At the LAK level, Ir₂NbO₈Ru in Cmm2, #35 (remark: doubtful: it includes the strain energy of another functional's geometry) shows a ΔEf of -1.56 eV per atom.